Calculated properties

BaGaP2O8 (C2/m), silicon substituting for phosphorus (SiP), 1 in 6 by optB88-vdW -> DOS near EF (about ±0.4 eV) 0.741 states/eV per atom
Ru3CuAl8 (C2/m) by MS-PBEl -> DOS near EF (about ±0.4 eV) 0.238 states/eV per atom
IrCuZn6 (Pmm2), Hg substituting for Zn (site 1 of 4), 1 in 24 by r²SCAN -> DOS near EF (about ±0.4 eV) 0.282 states/eV per atom
Sc2PBi (R3m), neutral Bi interstitial, 28-atom cell by r²SCAN -> DOS near EF (about ±0.4 eV) 0.475 states/eV per atom
PuSi (Pnma), germanium substituting for silicon (GeSi), 25% Ge by PBEsol+SOC -> DOS near EF (about ±0.4 eV) 2.535 states/eV per atom, total magnetic moment per cell 20.75 μ_B, largest single-site spin moment (m_max) 4.813 μ_B, max. abs. orbital moment on a single atom 2.462 μ_B
Ba4BiTeO (P2_1/m), neutral bismuth vacancy (VBi), 28-atom cell by HSE06 -> DOS near EF (about ±0.4 eV) 0.634 states/eV per atom
TiRh4Zn2Ga (P4/mmm) by GGA-PBEsol -> DOS near EF (about ±0.4 eV) 0.248 states/eV per atom
Sr2ZnIn2 (C2/m), Li substituting for Zn, 1 in 6 by HSE06 -> DOS near EF (about ±0.4 eV) 0.571 states/eV per atom
CuHf2Bi3 (P-4m2), zinc substituting for copper (ZnCu), 1 in 4 by HSE06 -> DOS near EF (about ±0.4 eV) 0.422 states/eV per atom
HfSb2 (P4/nmm), zirconium substituting for hafnium (ZrHf), 1 in 8 by MS-B86bl -> DOS near EF (about ±0.4 eV) 0.343 states/eV per atom
Y2BiO2 (I4/mmm), Hf substituting for Y, 1 in 10 by MVS -> DOS near EF (about ±0.4 eV) 0.126 states/eV per atom
Ca3Pd4Al4 (I-42m), platinum substituting for palladium (PtPd), 1 in 12 by r²SCAN+rVV10 -> DOS near EF (about ±0.4 eV) 0.454 states/eV per atom
LaPtCu4 (F-43m) by LDA -> DOS near EF (about ±0.4 eV) 0.460 states/eV per atom
CuAl2-type FeGe2, hafnium substituting for iron (HfFe), 1 in 8 by SCAN+rVV10 -> DOS near EF (about ±0.4 eV) 0.397 states/eV per atom, spin polarization near the Fermi level -9.40 %, largest single-site spin moment (m_max) 2.255 μ_B
Ru3Rh (P6_3/mmc), manganese substituting for ruthenium (MnRu), 1 in 18 by vdW-DF2 -> DOS near EF (about ±0.4 eV) 0.977 states/eV per atom, spin polarization near the Fermi level 3.45 %, total magnetic moment per cell 1.938 μ_B, largest single-site spin moment (m_max) 2.659 μ_B
La4Rh (I4_1/amd), neutral lanthanum-on-rhodium antisite defect (LaRh), 30-atom cell by MVS -> DOS near EF (about ±0.4 eV) 1.155 states/eV per atom
Al27Cu2Ni16 (Cm), middle pair by HISS -> DOS near EF (about ±0.4 eV) 0.189 states/eV per atom
NiCu6Zn (P4/mmm), neutral zinc vacancy (VZn), 32-atom cell by HSE06 -> DOS near EF (about ±0.4 eV) 0.262 states/eV per atom
Mo2CrPtN (P4/mmm), neutral Cr-on-Mo antisite, 30-atom cell by r²SCAN+rVV10 (remark: doubtful) -> DOS near EF (about ±0.4 eV) 0.699 states/eV per atom, spin polarization near the Fermi level -1.10 %, total magnetic moment per cell 8.899 μ_B, largest single-site spin moment (m_max) 2.509 μ_B
SrRh6Sn3As (P-6m2), neutral strontium self-interstitial (Sr_i), 33-atom cell by GGA-PBEsol -> DOS near EF (about ±0.4 eV) 0.394 states/eV per atom
Mg3Rh3In (R-3m) by TM -> DOS near EF (about ±0.4 eV) 0.309 states/eV per atom
YV4Cu3O12 (Im-3), neutral copper vacancy (Vac_Cu), 40-atom cell by BEEF-vdW -> DOS near EF (about ±0.4 eV) 0.365 states/eV per atom, spin polarization near the Fermi level 52.39 %, total magnetic moment per cell 2.713 μ_B, largest single-site spin moment (m_max) 0.649 μ_B
Ba3Ti2O6 (I4/mmm), neutral titanium vacancy (VTi), 44-atom cell by GGA-PBEsol -> DOS near EF (about ±0.4 eV) 0.291 states/eV per atom
Ca6Mg5Al (C2/m), neutral magnesium vacancy (VMg) (site 3 of 3), 24-atom cell by HISS -> DOS near EF (about ±0.4 eV) 0.571 states/eV per atom